[r2SCAN meta-GGA] Mo [Im-3m], freestanding 1.82-nm-thick (111)-oriented thin film, conduction along [1-21] at 300 K, 20 atomic planes thick (remark: not checked against measurements): Sharvin conductance per width GSh/W at a Fermi-level offset of -0.2 eV = 12.1 G₀/nm, Sharvin conductance per width GSh/W at a Fermi-level offset of -0.1 eV = 8.49 G₀/nm, Sharvin conductance per width GSh/W at a Fermi-level offset of +0.1 eV = 10.4 G₀/nm, Sharvin conductance per width GSh/W at a Fermi-level offset of +0.2 eV = 10.8 G₀/nm